Computed values

a single silicon vacancy near the boundary between SiO2 and (001) Si0.75Ge0.25 epitaxially strained to Si (2.2 Å into Si0.75Ge0.25 from interface no. 1, site having 1 Ge and 3 Si atoms as bonding partners) was studied in TASK (remark: one site in one model; one charge is only metastable; includes a wider rearrangement of the stack; the carrier is trapped on other atoms nearby; its rebonding leaves an atom further out short of a bond; not converged with the cell's size; the same calculation in HSE06 missed its lab check), where its trap energy ET − EV for the -1/-2 transition, with respect to the Si0.75Ge0.25 valence band equals 1.20 eV.